compound; symmetry; case; functional; remark; result
monoclinic Li3LaSbAs; P2/m; gap: G0W0, wavelength: 1064, thickness: 500; r2SCAN; -; calculated Kane energy E_P of the lowest direct interband transition 0.99 eV
calcite lutetium orthoborate; R-3c; -; r2SCAN; without LO-TO splitting; highest phonon wavenumber at q = 0 (without LO–TO splitting) 1248 1/cm